First-principles data

C40 CrSi2
functional: r2SCAN meta-GGA
computed energy gap: 0.6 eV
measured: band gap 0.35 eV (C40, thermal gap, resistivity and Hall effect)

Ni2Al5 (R-3m)
functional: r2SCAN meta-GGA
computed energy gap: 0.0 eV

orthorhombic ordered ZnSe0.5S0.5 (Pmn2_1, #31)
functional: DFT (PBEsol)
computed energy gap: 1.5 eV

ordered Sn0.5Ge0.5O2, freestanding sheet
functional: PW91
computed energy gap: 2.9 eV